Q: What does DFT-r2SCAN give for Ta2V3Si [P6_3/mmc]?
A: The formation energy is -0.37 eV/atom.